Calculated properties

| Formula | Space group | Theory | Theoretical Eg [eV] |
|---|---|---|---|
| KLiTe | P4/nmm | HSE | 3.38 |